Simulation summary

* the reaction Ru(CH2CHCH2)2(cod)* → Ru(CH2CHCH2)(CH2CHCH)(cod)* + H* on Ru(0001) precovered with 10.1 H per nm², 1.59 nm² cell, cod: 1,5-cyclooctadiene: harmonic transition-state theory on rev-vdW-DF2 (remark: this method missed its lab check on clean surfaces' barriers; the search may have missed a lower arrangement of the layer; the barrier may be too low, as DFT didn't follow the whole path; may be too fast, as any rise to the separated fragments isn't counted) base-10 logarithm of the forward reaction rate constant in s⁻¹ at 200 °C 11.5, base-10 logarithm of the forward reaction rate constant in s⁻¹ at 300 °C 11.6, base-10 logarithm of the forward reaction rate constant in s⁻¹ at 400 °C 11.7
* AlH3–N(CH3)3 bond cleavage in adsorbed AlH3(N(CH3)3) on Mo(110) precovered by 5.3 I/nm², giving AlH3* + N(CH3)3*, slab cell with a surface area of 1.12 nm²: harmonic transition-state theory on rev-vdW-DF2 (remark: this method missed its lab check on clean surfaces' barriers; it may split as it lands; the layer rearranges into a higher form than its reference, and a lower one may exist; no saddle, and the path may rise further; may be too fast, as any rise to the separated fragments isn't counted) base-10 logarithm of the forward reaction rate constant in s⁻¹ at 200 °C -1.6, base-10 logarithm of the forward reaction rate constant in s⁻¹ at 300 °C 1.2, base-10 logarithm of the forward reaction rate constant in s⁻¹ at 400 °C 3.2
* reaction H2O* + O* → 2 OH* on Ru/Si-terminated CsCl-type RuSi(110) precovered with 14.4 Si per nm², slab cell with a surface area of 0.97 nm²: harmonic transition-state theory on rev-vdW-DF2 (remark: this method missed its lab check on clean surfaces' barriers; the surface itself rearranges) log10 of the site-normalized forward rate constant in s⁻¹ at unit coverages, 200 °C 6.5, log10 of the site-normalized forward rate constant in s⁻¹ at unit coverages, 300 °C 7.0, log10 of the site-normalized forward rate constant in s⁻¹ at unit coverages, 400 °C 7.3
* RhF6(ads) → RhF5(ads) + F(ads) on Rh(111) at a NH precoverage of 6.0 nm⁻², slab cell with a surface area of 1.01 nm²: harmonic transition-state theory on optB88-vdW//rev-vdW-DF2 (remark: the same calculation in rev-vdW-DF2 missed its lab check on clean surfaces' barriers; the layer rearranges into a higher form than its reference, and a lower one may exist; may be too fast, as any rise to the separated fragments isn't counted) base-10 logarithm of the forward reaction rate constant in s⁻¹ at 200 °C 4.6, base-10 logarithm of the forward reaction rate constant in s⁻¹ at 300 °C 5.9, base-10 logarithm of the forward reaction rate constant in s⁻¹ at 400 °C 6.9
* reaction ZrBr2* + H* → ZrBr* + HBr* on Al-terminated D023-ZrAl3(110): harmonic transition-state theory on optB88-vdW//rev-vdW-DF2 (remark: the same calculation in rev-vdW-DF2 missed its lab check on barriers) log10 of the site-normalized forward rate constant in s⁻¹ at unit coverages, 200 °C -8.5, log10 of the site-normalized forward rate constant in s⁻¹ at unit coverages, 300 °C -4.7, log10 of the site-normalized forward rate constant in s⁻¹ at unit coverages, 400 °C -2.0, log10 of the reverse rate constant in s⁻¹ at 300 °C, per site at unit coverages 12.3
* the reaction Al(CH3CH(CH2)CH3)(iPr-amd)* → Al(iPr-amd)* + CH3CH(CH2)CH3* on Al-terminated NiAl(100), iPr-amd: N,N'-diisopropylacetamidinate: harmonic transition-state theory on RPBE//rev-vdW-DF2 base-10 logarithm of the forward reaction rate constant in s⁻¹ at 200 °C -2.4, base-10 logarithm of the forward reaction rate constant in s⁻¹ at 300 °C 0.3, base-10 logarithm of the forward reaction rate constant in s⁻¹ at 400 °C 2.3, log10 of the reverse rate constant in s⁻¹ at 300 °C, per site at unit coverages -0.5
* reaction C2* → 2 C* on Al/Cu-terminated θ-CuAl2(101): harmonic transition-state theory on optB88-vdW//rev-vdW-DF2 (remark: the same calculation in rev-vdW-DF2 missed its lab check on barriers; the surface itself rearranges) base-10 logarithm of the forward reaction rate constant in s⁻¹ at 200 °C -2.4, base-10 logarithm of the forward reaction rate constant in s⁻¹ at 300 °C 0.3, base-10 logarithm of the forward reaction rate constant in s⁻¹ at 400 °C 2.1, log10 of the reverse rate constant in s⁻¹ at 300 °C, per site at unit coverages 1.8
* C–SiI2 bond scission in cyclo[CH(SiI2)CHCHCHCH]* giving (Cp)* + SiI2* on Si/Ti-terminated C54-TiSi2(131) (lattice axes a < b < c): harmonic transition-state theory on r2SCAN+rVV10//rev-vdW-DF2 (remark: the same calculation in rev-vdW-DF2 missed its lab check on barriers) base-10 logarithm of the forward reaction rate constant in s⁻¹ at 200 °C 5.2, base-10 logarithm of the forward reaction rate constant in s⁻¹ at 300 °C 6.6, base-10 logarithm of the forward reaction rate constant in s⁻¹ at 400 °C 7.7, log10 of the reverse rate constant in s⁻¹ at 300 °C, per site at unit coverages 0.6
* C2H6* → C2H5* + H* on the Mo/Si-terminated (110) surface of tetragonal MoSi2: harmonic transition-state theory on RPBE//rev-vdW-DF2 (remark: the reactant is unbound in this method, so this means little) base-10 logarithm of the forward reaction rate constant in s⁻¹ at 200 °C 1.3, base-10 logarithm of the forward reaction rate constant in s⁻¹ at 300 °C 3.2, base-10 logarithm of the forward reaction rate constant in s⁻¹ at 400 °C 4.5
* C2H2* dissociation to CHC* + H* at the (100) surface of iridium: harmonic transition-state theory on rev-vdW-DF2 (remark: this method missed its lab check on barriers) base-10 logarithm of the forward reaction rate constant in s⁻¹ at 200 °C 4.5, base-10 logarithm of the forward reaction rate constant in s⁻¹ at 300 °C 6.1, base-10 logarithm of the forward reaction rate constant in s⁻¹ at 400 °C 7.2, log10 of the reverse rate constant in s⁻¹ at 300 °C, per site at unit coverages 6.5, log10 of the reactive sticking coefficient at 300 °C 0.0
* NbBr5* → NbBr4* + Br* on Nb-precovered, Si-terminated NbSi2(10-12) (16.9 Nb/nm²), slab cell with a surface area of 1.53 nm²: harmonic transition-state theory on rev-vdW-DF2 (remark: this method missed its lab check on clean surfaces' barriers; the surface itself rearranges; a bond is so stretched that an adsorbate may be little more than its pieces; the layer rearranges into a lower form than its reference; an adsorbed state may be short-lived; it may split as it lands; counts from the reactant's rearranged layer; the layer is metastable; only an estimate, as no saddle converged; may be too fast, as any rise to the separated fragments isn't counted) base-10 logarithm of the forward reaction rate constant in s⁻¹ at 200 °C 12.8, base-10 logarithm of the forward reaction rate constant in s⁻¹ at 300 °C 12.7, base-10 logarithm of the forward reaction rate constant in s⁻¹ at 400 °C 12.6
* reaction CoCl* → Co* + Cl* on the Co/Si-terminated CoSi2(110) surface: harmonic transition-state theory on rev-vdW-DF2 (remark: this method missed its lab check on barriers) base-10 logarithm of the forward reaction rate constant in s⁻¹ at 200 °C 11.8, base-10 logarithm of the forward reaction rate constant in s⁻¹ at 300 °C 11.8, base-10 logarithm of the forward reaction rate constant in s⁻¹ at 400 °C 11.9, log10 of the reverse rate constant in s⁻¹ at 300 °C, per site at unit coverages 8.0
* the reaction SiCl3F* → SiCl3* + F* on Si/Ti-terminated Ti5Si3(0001): harmonic transition-state theory on rev-vdW-DF2 (remark: this method missed its lab check on barriers; the program warned about an electronic state; the barrier may be too low, as DFT didn't follow the whole path) base-10 logarithm of the forward reaction rate constant in s⁻¹ at 200 °C 8.6, base-10 logarithm of the forward reaction rate constant in s⁻¹ at 300 °C 9.3, base-10 logarithm of the forward reaction rate constant in s⁻¹ at 400 °C 9.8, log10 of the reverse rate constant in s⁻¹ at 300 °C, per site at unit coverages -5.2, log10 of the reactive sticking coefficient at 300 °C 0.0
* AlCl3* → AlCl2* + Cl* on F-precovered, Al-terminated Al3Ta(110) (15.1 F/nm²), slab cell with a surface area of 1.4 nm²: harmonic transition-state theory on rev-vdW-DF2 (remark: this method missed its lab check on clean surfaces' barriers; the surface itself rearranges; the layer rearranges into a lower form than its reference; it may split as it lands; counts from the reactant's rearranged layer; the search may have missed a lower arrangement of the layer; may include a further rebuilding of the surface; may be too fast, as any rise to the separated fragments isn't counted) base-10 logarithm of the forward reaction rate constant in s⁻¹ at 200 °C 10.6, base-10 logarithm of the forward reaction rate constant in s⁻¹ at 300 °C 11.0, base-10 logarithm of the forward reaction rate constant in s⁻¹ at 400 °C 11.2